DFT results

Ga2Pd3Ti3B (space group Amm2, No. 38) | PET-OMat-S (machine-learned potential) | wavenumber of the lowest-lying optical phonon at the Brillouin zone centre (negative if imaginary): 77.99 cm⁻¹
BiAgO2 (space group C2/m, No. 12) | AM05 | theoretical minimum vertical band gap: 1.909 eV